Simulation summary

Q: What does optB88-vdW//rev-vdW-DF2 give for N2H4* → NH2NH* + H* on Ru(0001) precovered with 5.9 Cl/nm² (1.02 nm² cell) (remark: the same calculation in rev-vdW-DF2 missed its lab check on clean surfaces' barriers; any barrier to entering the layer is left out)?
A: The apparent activation barrier, referenced to the gas-phase reactant is -0.63 eV.

Task: estimate the RPBE//rev-vdW-DF2 result for CH3CH(CH3)OH(ads) → CH3CH(CH3)O(ads) + H(ads) on Mo(110) at a CH2CHCHCH2 precoverage of 1.8 nm⁻² (1.12 nm² cell) (remark: the layer has a lower arrangement that the search missed; any barrier to entering the layer is left out).
Answer: apparent activation barrier, referenced to the gas-phase reactant 0.53 eV